Calculations on Rb₂LiVS₄ (Fddd) with HISS yield a calculated lowest direct band-gap energy E_dir of 3.099 eV.
With HSEsol, we obtain for a (010) slab of BaAuSbTe₃ (P2₁/m) (4.4 Å thin film) a calculated lowest direct band-gap energy E_dir of 1.445 eV.
Calculations on a (010) slab of Li₂TaO₃ (C2/m) (8.8 Å thin film) with TASK yield a calculated lowest direct band-gap energy E_dir of 2.196 eV.
With HISS, we obtain for a (101) slab of palladium sulfide (P4₂/mmc) (15.1 Å thin film) a calculated lowest direct band-gap energy E_dir of 1.858 eV. In experiments on PdS (P42/m), the band gap is 1.6 eV (approximate, n-type).